We ran a hydrogen-like model (on r2SCAN+rVV10's band mass) on an aluminum interstitial (Alᵢ) in ordered Sb₂Se₂.₂₅S₀.₇₅ [P1̄] (remark: a hydrogen-like estimate) and found that its DD-RSH-CAM donor ionization energy is 0.00 eV.
We ran the study of a defect in DD-RSH-CAM (with r2SCAN+rVV10's lattice and size correction) on a chlorine interstitial (Clᵢ) in hexagonal gallium(II) sulfide and found that its DD-RSH-CAM donor ionization energy is 1.00 eV, its EA − E_VBM of the defect (DD-RSH-CAM) is 2.69 eV and its DD-RSH-CAM energy separation between the deepest defect level and the nearer of the VBM and CBM is 1.00 eV.